DFT results

wurtzite AlN [P6$_3$mc], N monovacancy complexed with B incorporated on the Al sublattice ($\mathrm{V_{N}}$–$\mathrm{B_{Al}}$), charge 0, spin 1/2, about Cs symmetry, nucleus: B with 3 N at 1.60 to 1.62 Å, part of the defect and with the most spin; DD-PBE0 on HSE06 geometries; isotropic ¹¹B hyperfine coupling a: 203 MHz; axial ¹¹B hyperfine coupling b (A∥ = a + 2b): 30.6 MHz; quadrupole coupling eQVzz/h of ¹¹B: -0.14 MHz; net spin on the atom (in its Voronoi cell): 0.520 electrons